DFT results

DFT (r2SCAN) predicts that GaRh3O6 in P2/m has a plasma frequency of 2.82 eV, a rms Fermi velocity of 4.17 ×10⁵ m/s, a resistivity times mean free path of 28.1 ×10⁻¹⁶ Ω m², a lowest plasma frequency of 0.16 eV, a highest plasma frequency of 4.10 eV and a resistivity times mean free path along best axis of 15.1 ×10⁻¹⁶ Ω m².

r2SCAN+U gives CrPtCuO6 in C2/c, monoclinic a plasma frequency of 1.46 eV, a rms Fermi velocity of 1.37 ×10⁵ m/s, a resistivity times mean free path of 34.8 ×10⁻¹⁶ Ω m², a lowest plasma frequency of 1.20 eV, a highest plasma frequency of 1.83 eV and a resistivity times mean free path along best axis of 23.5 ×10⁻¹⁶ Ω m².

DFT (r2SCAN) gives CoMnHf2 in Fm-3m, cubic a plasma frequency of 3.39 eV, a rms Fermi velocity of 4.50 ×10⁵ m/s and a resistivity times mean free path of 20.6 ×10⁻¹⁶ Ω m².

DFT (r2SCAN) gives Al3IrCa3Ge2 in P-62m, hexagonal a plasma frequency of 3.64 eV, a rms Fermi velocity of 3.66 ×10⁵ m/s, a resistivity times mean free path of 16.9 ×10⁻¹⁶ Ω m², a lowest plasma frequency of 2.93 eV, a highest plasma frequency of 3.94 eV and a resistivity times mean free path along best axis of 15.4 ×10⁻¹⁶ Ω m².